- Na2BiH in #107: DFT-r2SCAN formation energy from the elements -0.26 eV per atom
- BeZnTe2 in #31, +2.4% [001] uniaxial strain, lateral dimensions fixed: r2SCAN+D3(BJ)-ATM average high-frequency dielectric constant 7.359, isotropically averaged refractive index n(λ → ∞) 2.713
- ordered CsK0.5Rb0.5Se0.75S0.25 in #42: DFT-PBEsol B_0 15 GPa
- Al3Ga2Sb2As3 in Cm, +1% biaxial strain in the (001) plane: DFT-HSE06 frequency of the lowest Γ-point optical mode (negative values denote imaginary frequencies) 58.38 1/cm
- InGa2BSb4 in Pm: revTPSS average DOS within approximately ±0.2 eV of the Fermi level 0.060 states/eV per atom
- Rb5NaH6 in #189: DFT-r2SCAN effective mass of electrons 0.51 m0
- YPdGe2 in #166: DFT-r2SCAN calculated band gap 0.00 eV
- Mg2CuGa3 in #25: r2SCAN+rVV10 formation energy from the elements -0.13 eV per atom
- AgAuTe2 in #12: r2SCAN+SOC formation energy from the elements -0.09 eV per atom
- RbK4AgO2Te in P4/mmm: DFT-r2SCAN formation energy from the elements -1.14 eV per atom
- strontium hafnium oxide (SrHfO3) in #148, under biaxial strain of +2% in the (0001) plane: DFT-r2SCAN (remark: without LO-TO splitting) maximum zone-center phonon frequency (no LO-TO splitting) 640 1/cm
- Mg2ZnAs2 in #156: DFT-PBEsol frequency of the lowest Γ-point optical mode (negative values denote imaginary frequencies) 92.30 1/cm, mean κ_lat (T = 300 K) 2.058 W m-1 K-1, phonon thermal conductivity perpendicular to the c-axis at room temperature 2.311 W m-1 K-1, phonon thermal conductivity along the c-axis at room temperature 1.554 W m-1 K-1, average κ_L at room temperature (isotopically pure) 2.078 W m-1 K-1
- Tl2HSeBr in #11, under biaxial strain of +1.2% in the (001) plane: DFT (LDA) calculated band gap 1.40 eV
- HfNb5N6 in #187: DFT-r2SCAN phonon-limited basal-plane resistivity at room temperature 27.12 uOhm cm, ρ_ph(300 K) along c 46.57 uOhm cm, EPC constant λ 0.241, conduction-electron mean free path at room temperature 10.59 nm
- MgCd2Ti3Ru3Ir3 in #44: LAK average DOS within approximately ±0.4 eV of the Fermi level 0.687 states/eV per atom
- HfTi2AlB in #123: HSEsol cell volume per atom 16.1 Å³ per atom
- TiRuAl2 in F-43m, +2.4% biaxial strain in the (001) plane: PET-MAD-S 1.6 (machine-learned potential) strain-induced change in total energy 7.044 meV per atom, mean in-plane stress (negative in compression) 3.588 GPa
- IrGaAl2 in #63: DFT-HSE06 cell volume per atom 15.2 Å³ per atom
- TiV2C2 in #71: SevenNet-l3i5 (machine-learned potential) frequency of the lowest Γ-point optical mode (negative values denote imaginary frequencies) 181.0 1/cm
- Sc2IrZn in #225: DFT-r2SCAN cell volume per atom 17.3 Å³ per atom
- B4P2AsSb in R3m: vdW-DF2 effective mass of electrons 0.34 m0
- Ni2In2SnSb in P-4m2: rVV10 average DOS within approximately ±0.2 eV of the Fermi level 0.493 states/eV per atom
- HfTiZnGa in #119: DFT-r2SCAN ρλ perpendicular to the c-axis 10.56 10⁻¹⁶ Ω m², (ρλ)_c 25.65 10⁻¹⁶ Ω m²
- W3Mo2Ru in #123: DFT-PBEsol calculated band gap 0.00 eV